Calculated properties

| Compound | Symmetry | System | Method | Remark | Result | experiment |
|---|---|---|---|---|---|---|
| tetragonal Ta3Te2 | I4/mmm | (001)-oriented surface | RPBE | - | E_ads(H) from RPBE 0.46 eV; E_ads(O) from RPBE 1.67 eV; RPBE adsorption energy of H relative to that of O -1.21 eV | - |
| trigonal TiZrSr4Ge2O12 | P3221 | - | HSE06 | - | calculated bandgap energy 4.23 eV | - |
| tetragonal Zn12La2Ba2Na | I4/mmm | - | r2SCAN+rVV10 | - | area-weighted mean surface energy from the Wulff construction 0.60 J m-2; Wulff area fraction of the main facet family 56 %; flatness of the Wulff polyhedron 2.79; elongation ratio of the Wulff shape 1; Wadell sphericity of the Wulff polyhedron 0.78; formation energy at a particle size of 5 nm -0.146 eV atom⁻¹ | - |
| tetragonal Ta5Ba2O9 | P4/mmm | - | r2SCAN | - | volume per atom 13.3 Å³/atom | - |
| orthorhombic CdAg2SiS4 | Pmn21 | - | HSE06 | - | volume per atom 22.5 Å³/atom | - |
| cubic BiSr3N | Pm-3m | - | r2SCAN | - | high-frequency dielectric constant ε∞ (r2SCAN) 9.30 | - |
| monoclinic Hf8Sc6RbCsN16 | P2/m | - | r2SCAN | - | crystal density 8.76 g/cc; decomposition energy (negative if stable) 27 meV per atom; atomization energy per atom 6.68 eV atom⁻¹; electronic DOS g(EF) 0.14 per eV per atom | - |
| rhombohedral LaNaTe2 | R-3m | - | r2SCAN+rVV10 | - | modulus of elasticity in shear 18 GPa; Young's modulus 45 GPa | - |
| trigonal In2Nb2C | P-3m1 | - | r2SCAN | - | crystal density 8.10 g/cc; decomposition energy (negative if stable) 112 meV per atom; atomization energy per atom 5.36 eV atom⁻¹; electronic DOS g(EF) 0.72 per eV per atom | - |
| cubic Cu3Ni | Pm-3m | - | r2SCAN | - | heat of formation 0.03 eV atom⁻¹ | - |
| orthorhombic Sr5CsN10 | Cmme | - | r2SCAN+rVV10 | - | heat of formation -0.66 eV atom⁻¹ | - |
| rhombohedral Pt4Mn | R-3m | - | r2SCAN | - | calculated bandgap energy 0.00 eV | - |
| hexagonal NbKTe2 | P-6m2 | - | r2SCAN+rVV10 | - | modulus of elasticity in shear 31 GPa; Young's modulus 78 GPa | - |
| Mg12Zn3GeSe16 | I-43m | (321) surface | r2SCAN | perhaps lowered by a distortion | specific surface energy 0.59 J m-2 | - |
| tetragonal Cd3Hg2SeS4 | I-4m2 | neutral missing S atom | r2SCAN+rVV10 | - | vacancy-induced change in total magnetic moment 0.00 μB | - |
| monoclinic ScMg2KO4 | P2/m | - | r2SCAN+rVV10 | - | crystal density 3.60 g/cc; decomposition energy (negative if stable) 61 meV per atom; atomization energy per atom 5.52 eV atom⁻¹ | - |
| rhombohedral Sn8In32GeS31 | R3 | - | HSEsol | - | volume per atom 26.1 Å³/atom | - |
| TiTe5 | Cmcm | - | r2SCAN+D4 | - | heat of formation -0.41 eV atom⁻¹ | - |
| tetragonal titanium monosilicide | I41/amd | - | r2SCAN | - | crystal density 4.26 g/cc; decomposition energy (negative if stable) 14 meV per atom; atomization energy per atom 5.46 eV atom⁻¹; electronic DOS g(EF) 0.37 per eV per atom | TiSi (orthorhombic, Pnma): density 4.24 g/cm³ |
| monoclinic Ga2Si2O7 | C2/c | - | r2SCAN | - | modulus of elasticity in shear 72 GPa; Young's modulus 182 GPa | - |
| triclinic Na3LaO6 | P1 | - | r2SCAN | - | self-trapping energy for holes 1.35 eV; STH level depth 2.80 eV; energy level above the VBM of a hole self-trapped on O 2.80 eV | - |
| monoclinic Ga2CuRh | P21 | - | r2SCAN+rVV10 | - | crystal density 9.36 g/cc; decomposition energy (negative if stable) 39 meV per atom; atomization energy per atom 4.45 eV atom⁻¹; electronic DOS g(EF) 0.26 per eV per atom | - |
| monoclinic OsNbTi4 | C2/m | (110)-oriented surface | r2SCAN | - | workfunction 3.61 eV | - |
| orthorhombic RuTiCl6 | Fdd2 | - | r2SCAN+U | - | calculated lowest direct bandgap 1.17 eV | - |